Relaxed structures from a DFT study of Mn on Al's site at the As core of the 90° Shockley partial in AlAs (F-43m)

They can include metastable forms and reference structures, such as a clean host or a free molecule. Learned potentials proposed many of the starting structures, and made any amorphous part.

The defect in the dipole's cell (Al287As288Mn, net moment 4 μB), relaxed in r2SCAN:
576
Lattice="19.6482 -19.728 0.0167 22.0094 19.728 -0.0284 0 0 16.0645" pbc="T T T"
As 15.684 -13.554 0.011
Al 18.015 -12.725 0.017
As 10.98 -10.269 0.018
As 17.983 -10.264 0.015
Al 20.325 -9.466 0.015
As 20.338 -6.992 0.013
As 27.23 -7.002 0.003
Al 15.728 -6.159 0.009
Al 22.655 -6.17 0.011
Al 29.536 -6.219 0.023
Al 8.615 -6.134 0.017
As 8.523 -3.674 0.018
As 22.791 -3.699 0.001
As 29.605 -3.75 0.018
Al 3.817 -2.865 0.009
Al 18.211 -2.862 -0.003
Al 1.108 0.423 0.007
As 35.476 2.833 0.008
As 21.195 2.88 -0.007
Al 23.525 3.716 -0.008
Al 37.804 3.714 -0.014
Al 16.687 3.759 -0.003
As 30.649 6.116 0.037
As 16.752 6.2 0.007
As 23.635 6.175 -0.002
Al 19.05 7.004 0
Al 25.965 6.989 0.004
Al 32.988 6.971 0.003
As 12.157 9.425 -0.009
As 19.067 9.455 0.007
As 25.999 9.453 0
Al 14.458 10.219 0.029
Al 21.368 10.284 -0.003
Al 28.327 10.277 0.011
As 21.325 12.744 -0.008
As 28.301 12.744 -0.006
Al 16.721 13.483 -0.003
Al 23.632 13.569 -0.012
As 23.515 16.028 -0.025
Al 18.885 16.831 -0.024
As 3.453 -0.417 0.061
Al 7.932 0.418 0.051
Al 30.633 3.634 0.099
As 14.431 12.665 0.075
Al 31.92 -3.021 0.23
Al 13.99 0.621 0.23
As 32.477 -0.612 0.744
Al 11.634 0.616 1.393
As 34.78 -0.621 1.746
As 12.259 -3.586 1.865
As 28.85 -0.475 1.942
Al 24.371 0.43 1.934
As 10.97 2.94 1.925
As 16.981 -16.843 2.012
Al 19.294 -15.999 2.016
As 19.179 -13.55 2.021
As 26.063 -13.522 1.993
Al 14.479 -12.761 2.022
Al 21.496 -12.717 1.996
As 14.458 -10.28 2.003
As 21.472 -10.294 1.977
As 28.338 -10.274 1.999
Al 16.806 -9.466 2.036
Al 23.742 -9.465 1.995
Al 30.65 -9.524 2.011
Al 9.828 -9.407 2.034
As 30.643 -7.09 2.016
As 16.866 -6.985 2.022
As 23.785 -6.997 2.015
As 9.843 -6.913 2.022
Al 26.086 -6.192 2.007
Al 12.197 -6.076 1.957
Al 19.21 -6.149 2.034
As 5.032 -3.674 2.025
As 19.326 -3.679 2.008
As 26.197 -3.724 2.001
Al 35.15 -3.051 2.016
Al 21.67 -2.859 2.006
Al 28.5 -2.936 2.016
Al 14.702 -2.832 1.988
As 22.02 -0.405 1.984
Al 17.531 0.421 2.027
Al 39.327 0.437 1.966
As 4.228 2.869 2
As 17.764 2.877 2.006
As 24.693 2.88 1.99
Al 34.197 3.587 2.019
Al 20.071 3.709 2.006
Al 27.06 3.683 2.002
Al 6.485 3.763 1.964
Al 13.236 3.805 1.977
As 34.146 6.081 2.001
As 13.297 6.236 2.007
As 20.178 6.167 2.009
As 27.14 6.152 2.008
Al 8.708 7.016 1.959
Al 15.605 6.992 2.015
Al 22.487 7.002 2.007
Al 29.486 6.961 2.049
As 15.614 9.434 2.033
As 29.512 9.447 2.02
As 22.522 9.463 2.007
Al 17.909 10.255 2.015
Al 24.839 10.29 2.007
As 17.869 12.708 2.016
As 24.811 12.754 2
Al 20.158 13.55 2.002
Al 27.133 13.59 2.004
As 20.04 16.008 1.986
Al 22.327 16.852 1.982
As 22 19.305 1.981
Al 32.932 -6.309 2.124
Al 7.359 -2.804 2.058
As 15.241 -0.422 2.065
Al 4.64 0.429 2.053
As 7.024 -0.353 2.177
As 31.763 2.783 2.153
As 32.891 -3.873 2.266
Al 31.079 0.413 2.477
As 11.798 -0.398 3.705
Al 11.197 -2.78 3.933
As 38.118 -0.423 3.916
Al 27.703 0.419 3.898
Al 35.735 0.415 3.886
As 20.445 -16.849 4.022
Al 22.743 -16.007 4.025
As 15.667 -13.583 4.022
As 22.623 -13.561 4.02
Al 17.987 -12.723 4.021
Al 24.916 -12.732 4.015
As 10.988 -10.278 4.034
As 17.926 -10.298 4.02
As 24.877 -10.285 4.016
Mn 20.292 -9.45 4.021
Al 27.175 -9.497 4.009
Al 13.318 -9.411 4.015
As 27.183 -7.056 4.015
As 13.343 -6.917 3.995
As 20.352 -6.94 4.016
Al 29.495 -6.344 4.023
Al 15.711 -6.136 4.026
Al 22.64 -6.147 4.014
Al 8.687 -6.021 4.034
As 29.492 -3.922 4.008
As 36.285 -3.773 4.048
As 15.805 -3.66 4.036
As 22.799 -3.685 4.011
As 8.714 -3.502 4.037
Al 3.795 -2.874 4.023
Al 18.192 -2.855 4.023
Al 25.108 -2.871 4.005
As 3.452 -0.423 4.018
As 25.403 -0.415 3.976
Al 1.128 0.431 3.998
Al 20.913 0.425 4.022
As 28.213 2.842 4.032
As 14.327 2.873 3.968
As 21.207 2.879 4.011
As 35.445 2.852 4.007
As 7.57 3.014 3.997
Al 16.627 3.696 4.008
Al 23.537 3.712 4.003
Al 37.789 3.695 3.985
Al 9.866 3.798 3.955
As 9.858 6.237 3.961
As 16.723 6.152 4.021
As 23.648 6.177 4.01
Al 12.154 7.021 4.009
Al 19.027 6.976 4.015
Al 25.977 7.002 4.013
Al 32.991 6.959 4.018
As 19.055 9.432 4.018
As 12.152 9.455 4.017
As 26.021 9.474 4.012
Al 14.465 10.209 4.047
Al 21.356 10.271 4.015
Al 28.353 10.317 4.021
As 21.317 12.731 4.009
As 28.36 12.804 4.007
Al 16.722 13.499 4.032
Al 23.623 13.559 4.005
As 23.5 16.016 3.992
Al 18.881 16.853 3.984
As 18.565 -0.406 4.071
Al 14.094 0.407 4.05
Al 30.621 3.629 4.15
As 30.646 6.11 4.081
As 14.449 12.644 4.091
Al 31.701 -3.046 4.269
Al 8.035 0.62 4.253
As 31.188 -0.626 4.803
Al 10.38 0.613 5.404
As 28.875 -0.622 5.778
As 34.808 -0.483 5.928
Al 39.303 0.425 5.935
As 10.98 2.944 5.94
As 16.96 -16.852 6.022
Al 19.282 -16.01 6.027
As 19.17 -13.559 6.025
As 26.062 -13.522 6.035
Al 14.513 -12.722 6.027
Al 21.49 -12.727 6.047
As 14.474 -10.253 6.03
As 28.34 -10.273 6.017
Al 16.819 -9.457 6.008
Al 23.734 -9.475 6.037
Al 30.646 -9.503 6.043
Al 9.829 -9.41 6.042
As 16.878 -6.984 6.02
As 23.77 -7.011 6.019
As 9.843 -6.916 6.038
Al 26.072 -6.222 6.024
Al 12.195 -6.075 6.022
Al 19.219 -6.149 6.003
As 26.158 -3.765 6.021
As 5.011 -3.702 6.023
As 19.333 -3.684 6.032
As 12.252 -3.581 6.024
Al 28.464 -3.044 6.005
Al 21.675 -2.864 6.019
Al 35.125 -2.946 6.038
Al 7.328 -2.824 6.028
As 22.028 -0.412 6.027
Al 24.349 0.442 6.003
As 4.221 2.877 6.02
As 17.744 2.87 6.02
As 24.677 2.89 6.019
Al 13.267 3.738 5.979
Al 20.062 3.698 6.016
Al 27.03 3.705 6.018
Al 6.488 3.763 6.031
As 13.291 6.186 6.002
As 20.172 6.16 6.022
As 27.131 6.169 6.028
As 34.194 6.16 6.026
Al 8.711 7.012 5.982
Al 15.594 6.976 6.03
Al 22.485 6.992 6.018
As 22.519 9.454 6.02
As 29.508 9.462 6.036
Al 17.909 10.239 6.027
Al 24.836 10.278 6.019
As 17.878 12.689 6.028
As 24.802 12.74 6.011
Al 20.159 13.554 6.015
Al 27.123 13.569 6.01
As 20.039 16.017 5.996
Al 22.328 16.859 5.997
As 22.008 19.315 5.97
As 21.465 -10.303 6.065
As 30.641 -7.065 6.053
Al 32.941 -6.301 6.111
Al 14.669 -2.808 6.062
As 6.78 -0.417 6.103
Al 4.494 0.425 6.055
Al 17.385 0.424 6.071
Al 34.274 3.697 6.05
Al 29.474 6.983 6.065
As 15.611 9.422 6.052
As 32.909 -3.86 6.197
As 14.995 -0.356 6.184
As 31.941 2.834 6.174
Al 32.594 0.456 6.489
As 10.228 -0.415 7.709
Al 10.847 -2.805 7.941
Al 27.939 0.42 7.915
Al 35.965 0.401 7.886
As 20.437 -16.854 8.037
Al 22.739 -16.027 8.048
As 15.683 -13.554 8.04
As 22.64 -13.579 8.046
Al 18.015 -12.725 8.033
Al 24.92 -12.699 8.034
As 17.983 -10.265 8.032
As 24.916 -10.251 8.039
Al 20.325 -9.467 8.029
Al 27.216 -9.458 8.031
Al 13.316 -9.433 8.036
As 13.369 -6.957 8.011
As 20.338 -6.992 8.029
As 27.23 -7.001 8.033
Al 15.728 -6.159 8.024
Al 22.655 -6.17 8.026
Al 8.615 -6.134 8.048
As 36.279 -3.797 8.025
As 8.523 -3.674 8.049
As 15.851 -3.695 8.031
As 22.791 -3.699 8.029
Al 3.817 -2.865 8.04
Al 18.21 -2.862 8.038
Al 25.112 -2.869 8.021
As 18.571 -0.417 8.034
As 25.556 -0.419 7.951
As 38.268 -0.434 7.974
Al 1.107 0.422 8.039
Al 20.896 0.427 8.017
As 35.476 2.833 8.04
As 7.63 2.883 8.011
As 21.195 2.879 8.028
As 28.241 2.86 8.005
As 14.394 3.018 8.017
Al 23.525 3.716 8.026
Al 37.803 3.714 8.014
Al 9.88 3.777 7.954
Al 16.687 3.759 8.03
As 9.855 6.215 7.983
As 16.752 6.2 8.038
As 23.635 6.175 8.031
Al 12.16 6.988 8.011
Al 19.05 7.004 8.032
Al 25.965 6.989 8.037
Al 32.988 6.97 8.036
As 12.157 9.425 8.021
As 19.067 9.455 8.038
As 25.999 9.453 8.033
Al 21.367 10.284 8.028
Al 28.327 10.277 8.044
As 21.325 12.744 8.024
As 28.301 12.744 8.026
Al 16.721 13.483 8.03
Al 23.632 13.568 8.02
As 23.514 16.027 8.007
Al 18.885 16.831 8.009
As 10.98 -10.269 8.059
Al 29.536 -6.218 8.055
As 29.605 -3.749 8.051
As 3.452 -0.418 8.093
Al 7.933 0.418 8.08
Al 30.634 3.634 8.132
As 30.649 6.116 8.071
Al 14.458 10.219 8.06
As 14.431 12.665 8.107
Al 31.92 -3.021 8.263
Al 13.99 0.62 8.261
As 32.477 -0.611 8.778
Al 11.634 0.615 9.422
As 34.781 -0.618 9.78
As 12.256 -3.584 9.898
As 16.981 -16.841 10.043
Al 19.297 -16.008 10.046
As 19.178 -13.554 10.044
As 26.07 -13.527 10.025
Al 14.484 -12.759 10.049
Al 21.492 -12.734 10.044
As 14.477 -10.278 10.046
As 28.348 -10.276 10.034
Al 16.822 -9.454 10.04
Al 23.76 -9.454 10.042
Al 30.658 -9.524 10.044
As 30.644 -7.09 10.048
As 23.787 -6.993 10.039
Al 19.202 -6.168 10.037
Al 26.094 -6.19 10.037
Al 12.196 -6.073 9.987
As 26.195 -3.724 10.032
Al 35.15 -3.049 10.049
Al 21.671 -2.866 10.034
Al 28.5 -2.936 10.049
Al 14.699 -2.831 10.019
As 28.849 -0.475 9.975
As 22.019 -0.411 10.018
Al 24.37 0.427 9.966
Al 39.327 0.438 9.999
As 4.234 2.862 10.034
As 10.971 2.94 9.954
As 17.763 2.879 10.041
As 24.693 2.878 10.024
Al 20.07 3.71 10.04
Al 27.059 3.681 10.034
Al 6.49 3.758 9.996
Al 13.237 3.805 10.008
As 34.151 6.084 10.034
As 13.298 6.236 10.037
As 20.177 6.168 10.041
As 27.139 6.151 10.041
Al 8.714 7.014 9.991
Al 15.606 6.993 10.046
Al 22.487 7.002 10.04
As 22.521 9.463 10.039
Al 17.91 10.255 10.047
Al 24.838 10.29 10.039
As 17.869 12.709 10.048
As 24.81 12.754 10.032
Al 20.159 13.55 10.034
Al 27.132 13.589 10.036
As 20.04 16.008 10.019
Al 22.328 16.851 10.014
As 22 19.305 10.014
As 21.453 -10.277 10.054
Al 9.825 -9.406 10.069
As 16.859 -6.98 10.051
As 9.842 -6.912 10.055
As 5.032 -3.674 10.056
As 19.331 -3.699 10.051
Al 7.359 -2.806 10.089
As 15.239 -0.422 10.098
Al 4.643 0.423 10.086
Al 17.528 0.424 10.063
Al 34.2 3.589 10.051
Al 29.485 6.961 10.082
As 15.615 9.435 10.063
As 29.51 9.447 10.054
Al 32.933 -6.309 10.157
As 7.027 -0.356 10.208
As 31.766 2.783 10.187
As 32.892 -3.872 10.299
Al 31.079 0.414 10.51
As 11.794 -0.397 11.737
As 38.119 -0.421 11.948
Al 27.7 0.415 11.93
Al 35.739 0.421 11.918
Al 24.929 -12.741 12.047
As 24.89 -10.291 12.048
Al 27.19 -9.496 12.041
Al 13.322 -9.407 12.047
As 27.185 -7.056 12.047
As 20.341 -6.993 12.049
As 13.341 -6.915 12.027
Al 22.659 -6.17 12.047
As 29.491 -3.922 12.04
As 22.786 -3.705 12.043
Al 25.102 -2.883 12.037
Al 11.194 -2.779 11.965
As 25.399 -0.424 12.008
Al 1.129 0.427 12.03
As 14.326 2.874 12
As 21.206 2.876 12.043
As 35.455 2.862 12.04
As 7.576 3.011 12.028
Al 16.625 3.699 12.04
Al 23.536 3.711 12.035
Al 37.8 3.706 12.017
Al 9.871 3.796 11.986
As 9.863 6.235 11.993
As 23.647 6.175 12.042
Al 12.159 7.021 12.041
Al 19.026 6.977 12.048
Al 25.976 7.001 12.046
As 12.158 9.455 12.05
As 26.019 9.473 12.044
Al 21.356 10.271 12.047
As 21.316 12.731 12.041
As 28.359 12.804 12.039
Al 23.622 13.558 12.037
As 23.5 16.015 12.024
Al 18.882 16.854 12.017
As 20.447 -16.851 12.054
Al 22.748 -16.021 12.057
As 15.681 -13.563 12.054
As 22.633 -13.57 12.053
Al 18.013 -12.736 12.053
As 10.992 -10.277 12.067
As 17.98 -10.275 12.052
Al 20.308 -9.458 12.051
Al 29.498 -6.343 12.056
Al 15.705 -6.131 12.058
Al 8.685 -6.022 12.066
As 36.286 -3.772 12.08
As 15.803 -3.658 12.068
As 8.713 -3.503 12.069
Al 3.795 -2.878 12.055
Al 18.189 -2.859 12.055
As 3.453 -0.427 12.05
As 18.564 -0.41 12.104
Al 14.091 0.408 12.082
Al 20.913 0.422 12.054
As 28.212 2.839 12.064
As 30.648 6.11 12.114
As 16.722 6.155 12.053
Al 32.993 6.96 12.05
As 19.055 9.433 12.05
Al 14.47 10.21 12.08
Al 28.349 10.316 12.053
As 14.45 12.645 12.123
Al 16.723 13.5 12.065
Al 30.621 3.628 12.182
Al 31.701 -3.046 12.302
Al 8.035 0.616 12.283
As 31.187 -0.625 12.836
Al 10.382 0.613 13.442
As 28.874 -0.622 13.811
As 28.35 -10.275 14.047
Al 28.464 -3.044 14.037
As 34.808 -0.48 13.958
Al 24.349 0.439 14.035
Al 39.304 0.426 13.967
As 4.227 2.869 14.05
As 10.98 2.944 13.974
As 17.742 2.873 14.05
Al 13.268 3.738 14.013
Al 20.061 3.699 14.047
Al 27.03 3.704 14.05
As 13.292 6.186 14.036
Al 8.717 7.01 14.013
Al 22.485 6.992 14.05
As 24.802 12.74 14.044
Al 20.16 13.555 14.047
Al 27.123 13.568 14.042
As 20.04 16.017 14.028
Al 22.329 16.858 14.03
As 22.009 19.316 14.003
As 16.962 -16.85 14.056
Al 19.285 -16.018 14.062
As 19.169 -13.562 14.066
As 26.069 -13.526 14.068
Al 14.519 -12.721 14.065
Al 21.485 -12.742 14.063
As 14.493 -10.251 14.052
As 21.445 -10.285 14.051
Al 23.751 -9.465 14.056
Al 30.654 -9.502 14.075
Al 9.826 -9.41 14.072
Al 16.836 -9.444 14.067
As 30.643 -7.064 14.085
As 16.871 -6.978 14.055
As 23.772 -7.007 14.06
As 9.842 -6.916 14.07
Al 32.943 -6.3 14.143
Al 19.211 -6.167 14.065
Al 26.08 -6.22 14.059
Al 12.194 -6.073 14.056
As 26.156 -3.765 14.055
As 5.011 -3.702 14.056
As 19.338 -3.702 14.053
As 12.249 -3.58 14.056
Al 21.677 -2.87 14.055
Al 35.126 -2.944 14.069
Al 7.329 -2.827 14.061
Al 14.666 -2.807 14.096
As 6.784 -0.419 14.137
As 22.028 -0.417 14.057
Al 4.496 0.419 14.086
Al 17.382 0.427 14.1
As 24.677 2.888 14.05
Al 34.277 3.7 14.083
Al 6.493 3.758 14.063
As 20.172 6.16 14.054
As 27.13 6.168 14.06
As 34.199 6.163 14.057
Al 15.595 6.977 14.063
Al 29.473 6.983 14.096
As 15.612 9.422 14.086
As 22.518 9.454 14.052
As 29.506 9.462 14.066
Al 17.91 10.24 14.06
Al 24.835 10.278 14.051
As 17.878 12.69 14.06
As 32.91 -3.859 14.229
As 14.993 -0.355 14.215
As 31.944 2.836 14.205
Al 32.595 0.457 14.521
As 10.227 -0.416 15.746
Al 27.938 0.42 15.948
Al 35.964 0.401 15.918
As 13.369 -6.957 16.042
Al 10.847 -2.806 15.976
As 25.556 -0.418 15.984
As 38.268 -0.434 16.005
Al 20.896 0.428 16.047
As 7.63 2.883 16.047
As 28.241 2.86 16.036
As 14.394 3.019 16.05
Al 9.88 3.777 15.988
As 9.855 6.215 16.018
Al 12.16 6.988 16.045
As 20.437 -16.854 16.072
Al 22.739 -16.027 16.069
As 22.641 -13.578 16.062
Al 24.92 -12.699 16.061
As 24.916 -10.251 16.057
Al 27.216 -9.458 16.053
Al 13.317 -9.433 16.061
As 36.279 -3.798 16.056
As 15.851 -3.695 16.061
Al 25.112 -2.869 16.058
As 18.571 -0.417 16.056
